V3SiC2 (space group P63/mmc); r2SCAN; Vzz(Si): -7.34 ×10²¹ V/m²; EFG asymmetry parameter η at the Si site: 0.00; Vzz(C): 0.10 ×10²¹ V/m²; EFG asymmetry parameter η at the C site: 0.00
Sr4Pd3Zn (space group Pmm2); r2SCAN; R at λ = 450 nm: 42 %; R at λ = 550 nm: 50 %; R at λ = 633 nm: 53 %; R at λ = 650 nm: 53 %
hexagonal FeZn15 (space group P-6m2); r2SCAN; 3d orbital population per Fe atom (occupied states): 7.0; iron 3d band centre (filled states only, Fermi level at zero): -2.53 eV; 3d orbital population per Zn atom (occupied states): 10; zinc 3d band centre (filled states only, Fermi level at zero): -8.06 eV
triclinic C7H8O2S (space group P-1); r2SCAN+rVV10; B/G ratio: 1.83; longitudinal sound velocity: 3.94 km/s; transverse elastic wave velocity vt: 2.21 km/s; vm: 2.46 km/s; Debye characteristic temperature: 348 K; lower limit of lattice thermal conductivity: 1.0 W/(m K)
rhombohedral ordered Sc2Mg0.5Zn0.5Ir (space group R-3m); r2SCAN; computed band gap: 0.0 eV
orthorhombic PbO (space group Pmn2_1); r2SCAN+rVV10; Vzz(Pb): -44.7 ×10²¹ V/m²; EFG asymmetry parameter η at the Pb site: 0.17; Vzz(O): -2.23 ×10²¹ V/m²; EFG asymmetry parameter η at the O site: 0.67; unsigned quadrupole coupling constant (QCC) of O: 1.38 MHz; highest-frequency O NQR line: 0.386 MHz
rhombohedral Cs2B12Br12 (space group R-3); r2SCAN+rVV10; volume per atom: 24 A^3/atom
triclinic C13H18Cl2FeN4O (space group P1); r2SCAN+rVV10 shifted to the HSE06 gap; long-wavelength refractive index: 1.65; optical dielectric constant: 2.73; real refractive index (589 nm): 1.68; Δn (long-wavelength limit): 0.141; birefringence at 589 nm: 0.154; Abbe no.: 40
monoclinic Cu3Zn(P2O7)2 (space group P2_1/c); r2SCAN+U; E_above_hull: 52 meV atom⁻¹; ρ: 4.10 g/cm³
Ba3V2O8 (space group R-3m); r2SCAN; basal-plane hole effective mass: 5.7 m₀; hole eff. mass (c direction): 2.2 m₀
monoclinic MoPt4Cu (space group C2/m); r2SCAN; imaginary part of the interband dielectric function at 0.5 eV: 112; imaginary part of the interband dielectric function at 0.75 eV: 79; imaginary part of the interband dielectric function at 1 eV: 59; imaginary part of the interband dielectric function at 1.25 eV: 53; imaginary part of the interband dielectric function at 1.5 eV: 45; imaginary part of the interband dielectric function at 2 eV: 37
monoclinic PmSmY2N4 (space group P2/m); r2SCAN; VB1–VB2 splitting: 0.00 eV
trigonal CaMg3Zn8 (space group P3m1); r2SCAN; resistivity × MFP, worst axis: 18.7 ×10⁻¹⁶ Ω m²
monoclinic C5H8N2 (space group P2_1/c); r2SCAN+rVV10; n-type DOS effective mass: 9.3 m₀; Nc at room temperature: 7.1e+20 per cm³; CB1–CB2 separation: 0.00 eV; effective mass of a hole (m*h): 5.7 m₀; hole DOS effective mass: 7.3 m₀; NV (300 K): 4.9e+20 per cm³
NiZrTe2 (space group Cmce); r2SCAN+rVV10; Drude plasma energy ħΩ_p: 1.79 eV; root-mean-square Fermi velocity: 3.95 ×10⁵ m/s; electrical resistivity times electron MFP: 62.6 ×10⁻¹⁶ Ω m²; minimum plasma frequency: 1.14 eV; highest plasma frequency ωp in any direction: 2.13 eV; resistivity–mean free path product along the best axis: 46.0 ×10⁻¹⁶ Ω m²
fibrous red P (space group P-1); r2SCAN+rVV10; elastic stiffness C11: 29.8 GPa; elastic stiffness C12: 27.7 GPa; elastic stiffness C13: 5.8 GPa; elastic stiffness C22: 118 GPa; elastic stiffness C23: 6.9 GPa; elastic stiffness C33: 28.8 GPa